DFT results

formula & symmetry & system & method & remark & normal Hall coefficient at 295 K (low field along a, negative for n-type conduction) [×10⁻¹⁰ m³/C] & initial slope dρ_H/dB of the ordinary Hall resistivity at 295 K for B ∥ c (negative if electron-like) [×10⁻¹⁰ m³/C] & ordinary Hall effect (OHE) coefficient averaged over orientations at 295 K (weak field, negative for electrons) [×10⁻¹⁰ m³/C] \\
\hline
CaCu9Cd2 & P4/mbm & r²SCAN geometry & LAK + Boltzmann transport with a constant mean free path & the same calculation in r2SCAN missed its lab check & -0.994 & -2.44 & -1.47 \\
Mg3Pt & P63cm & r²SCAN geometry & r2SCAN with spin–orbit coupling + Boltzmann transport with a constant relaxation time & the same calculation in r2SCAN missed its lab check on Hall coefficients for a constant mean free path; may not be converged & 4.48 & 1.68 & 3.54 \\